Computed values

Li<sub>3</sub>Sn<sub>2</sub>Bi<sub>2</sub> (space group C2/m) by vdW-DF -> heat of formation -0.19 eV atom⁻¹
LuIn<sub>3</sub> (space group Pm-3m) by PET-OMat-S (machine-learned potential) -> heat of formation -0.33 eV atom⁻¹
MgAl2ZrO6 (space group P4/mmm) by PW91 -> heat of formation -2.90 eV atom⁻¹
V<sub>6</sub>RuGe (space group Pm-3) by PBE -> heat of formation -0.29 eV atom⁻¹
MgHgZnS<sub>3</sub> (space group P3m1) by PBEsol -> heat of formation -0.65 eV atom⁻¹
Sr3Ti2PbO9 (space group P4/mmm) by MACE-MPA-0 (machine-learned potential) -> heat of formation -2.75 eV atom⁻¹
SbVTe<sub>4</sub> (space group P-6m2) by SCAN (remark: doubtful: it includes the strain energy of another functional's geometry) -> heat of formation -0.06 eV atom⁻¹
ZrMoN<sub>2</sub> (space group P-3m1) by PBEsol -> heat of formation -1.09 eV atom⁻¹